Calculated properties

crystal  space group  case  method  remark  formation energy [eV per atom]  expt.
CuAuTe  Cmcm  -  PBEsol+D3(BJ)  doubtful: it includes the strain energy of another functional's geometry  0.19  -
Sn4S7Se  R3m  -  LDA  doubtful: it includes the strain energy of another functional's geometry  -0.53  -
MgMnS2  P-4m2  -  TPSS  doubtful: it includes the strain energy of another functional's geometry  -1.07  -
Al4As3  R-3m  -  r²SCAN  doubtful: it includes the strain energy of another functional's geometry  -0.19  -
Sc3GaAlN5  I4mm  -  r²SCAN  -  -1.55  -
PbVN2F2  Pm  -  r²SCAN  doubtful: it includes the strain energy of another functional's geometry  -1.11  -
Li2SnTeO6  R3  -  revTPSS  doubtful: it includes the strain energy of another functional's geometry  -1.62  -
Na2BiVO6  R3  -  PBE  -  -1.58  -
AgCu2Al  F-43m  -  PBE  -  -0.09  -
La2LuAl3O9  Cmmm  -  AM05  doubtful: it includes the strain energy of another functional's geometry  -3.39  -
Au2ClBr  P4/mmm  -  r²SCAN+D3(BJ)  -  0.20  -
GaYO3  R-3c  -  PBE  -  -2.62  -
GeSiO4  P-6m2  -  SevenNet-0 (machine-learned potential)  -  -2.19  -
Rb2SnCl6  Fm-3m  -  r²SCAN  doubtful: it includes the strain energy of another functional's geometry  -1.72  formation enthalpy = -1529 kJ/mol (single crystal, 298 K)
KGaSe2  I-42d  -  r²SCAN  doubtful: it includes the strain energy of another functional's geometry  -1.09  -
HgZnAsI  P3m1  -  PBE+D3(BJ)  -  -0.22  -
Pb3ZrTi2O9  Pm  -  LDA  -  -2.76  -
WSeTe  P-6m2  P-6m2 order with 7% unlike pairs  LDA  doubtful: it includes the strain energy of another functional's geometry  -0.32  -
Al3B5N8  Pmm2  -  r²SCAN+rVV10  doubtful: it includes the strain energy of another functional's geometry  -1.05  -
La2MoFeGe2  P-4m2  -  PBE  -  -0.38  -
Ba3HfPb2O9  P4/mmm  -  PBEsol  -  -2.36  -
stishovite (SiO2)  P42/mnm  -  PBE  doubtful: it includes the strain energy of another functional's geometry  -2.52  formation enthalpy = -874.4 kJ/mol (stishovite, 298 K)
WMoSiN  Pmm2  -  LDA  -  -0.35  -
LiHgP  F-43m  -  PBE  -  -0.29  -